DFT (PBE) run on Co₂PtMn (P4mm) finished: net magnetic moment = 1.71 μB per atom
DFT (PBEsol) run on RhVHf₂ (Cmmm) finished: net magnetic moment = 0.34 μB per atom
r2SCAN meta-GGA run on PbCo (Pm3̄m) finished: net magnetic moment = 0.60 μB per atom
DFT (PBEsol) run on AlPtCo (P3m1) finished: net magnetic moment = 0.17 μB per atom
DFT (PBE) run on VWSe4 (Cmmm), on the lattice of NbWSe4 finished: net magnetic moment = 0.13 μB per atom
DFT (PBE) run on ReMo₃S₈ (P6̄m2) finished: net magnetic moment = 0.03 μB per atom
DFT (PBEsol) run on CrCoSn2 (P2/m) finished: net magnetic moment = 0.59 μB per atom
r²SCAN+rVV10 run on Sr2TiRuO6 (P4/mmm) (remark: doubtful) finished: net magnetic moment = 0.20 μB per atom
LAK run on MoK₃I₆ (Fm3̄m) finished: net magnetic moment = 0.30 μB per atom
DFT-LDA run on NbTa₂VO₈ (Cmm2), under biaxial strain of +2% in the (001) plane, other dimensions fixed finished: net magnetic moment = 0.25 μB per atom
HSE06 hybrid DFT run on PtCrS₄ (P2/m), under biaxial strain of +3% in the (100) plane, other dimensions fixed finished: net magnetic moment = 0.46 μB per atom
r2SCAN meta-GGA run on CaLaCo3O7 (P21) finished: net magnetic moment = 0.33 μB per atom
DFT (PBEsol) run on NiPtIrFe₃ (P4mm) (remark: not the ground state) finished: net magnetic moment = 1.73 μB per atom
revPBE run on PdFe₄ (I4/mmm) finished: net magnetic moment = 2.26 μB per atom
DFT (PBEsol) run on MoCrC₂ (R3̄m), at p = 9 GPa finished: net magnetic moment = 0.41 μB per atom
DFT (PBE) run on Ag2CoSnO4 (C2/m), spins alternating (010) planes finished: net magnetic moment = 0.00 μB per atom
DFT (PBEsol) run on Co₃RuSi₄ (R3), under +1.5% shear between [0001] and [11̄00] finished: net magnetic moment = 0.10 μB per atom
optB88-vdW run on ordered TiCl₁.₅I₁.₅ (Amm2), +0.5% axial strain in the [100] direction finished: net magnetic moment = 0.00 μB per atom
PW91 run on Fe2CoPt2Cu3 (Pmm2) finished: net magnetic moment = 1.04 μB per atom
DFT (PBE) run on Fe₆Cr₆C (Fd3̄m) finished: net magnetic moment = 0.33 μB per atom
LDA+U run on barium iron tantalate (P4/mmm), under +3% shear between [001] and [110] finished: net magnetic moment = 0.49 μB per atom
DFT (PBE) run on LaSbTi₂O₆ (R3) finished: net magnetic moment = 0.20 μB per atom
DFT (PBE) run on PdIrMn₂ (P4/mmm) finished: net magnetic moment = 0.00 μB per atom
PBE+U run on VLa₃O₇ (Cmcm) finished: net magnetic moment = 0.00 μB per atom